[r2SCAN+D3(BJ)] AlGaNb2O8 in No. 8 (remark: doubtful): hole mass (harmonic mean over directions) = 2.610 m_e
[PBEsol] GaIn3As4 in No. 164: volume = 22 Å³/atom
[GFN1-xTB (tight binding)] Al3PAs2 in No. 44, biaxial ε∥ = +1.5%, (001) plane: energy relative to the unstrained cell = 2.516 meV/atom, mean in-plane stress, positive in tension = 1.217 GPa
[r2SCAN] Ga2PAs in P3m1, -0.5% biaxial strain in the (0001) plane: lattice constant a = 3.897 Å, lattice constant c = 6.473 Å, density = 4.787 g/cm³, mean distance to the nearest neighbour = 2.382 Å, shortest distance from P to its first shell of neighbours = 2.368 Å, longest distance from P to its first shell of neighbours = 2.378 Å
[LDA] In5GaP4Sb2 in No. 21 (remark: doubtful: the gap is so narrow that the bands may be crossed or inverted): calculated smallest direct gap = 0.028 eV
[PBEsol+DMFT] half-Heusler ZrRhSb: largest lasting moment of a d shell in the paramagnet = 0.000 μB, largest instantaneous moment of a d shell = 1.171 μB
[PET-OMat-S (machine-learned potential)] Ba3Mg2As4 in No. 12: volume = 30 Å³/atom
[PET-MAD-S 1.6 (machine-learned potential)] Nb2WMo in No. 225: volume = 17 Å³/atom